First-principles data

With rev-vdW-DF2, we obtain for a 6-atom antimony cluster supported on bare β-Si3N4(0001) (before reaction with the surface) (remark: the same calculation in r2SCAN+rVV10 missed its lab check; a larger cell may hold a lower, longer shape; the surface is metastable, as it has a lower form; the flat form isn't level) an E_upright/heaped − E_flat of 0.41 eV.
With RPBE, we obtain for a 2-atom Au cluster on W(110), with half a layer of O in threefold hollows (2×1) (unreacted with the surface) (remark: the same calculation in r2SCAN+rVV10 missed its lab check) an E_upright/heaped − E_flat of 0.82 eV.
With r²SCAN+rVV10, we obtain for a 3-atom Mn cluster on Si(111), with one CH3 on each top Si atom (unreacted with the surface) (remark: this method missed its lab check; may include a change of the surface itself; rests on an intact structure that is metastable against reacting with the surface; the heaped form may be barely stable, or a saddle) an E_upright/heaped − E_flat of 0.19 eV.
With RPBE, we obtain for a 5-atom Zn cluster on bare TiC(100) (unreacted with the surface) (remark: the same calculation in r2SCAN+rVV10 missed its lab check) an E_upright/heaped − E_flat of -0.20 eV.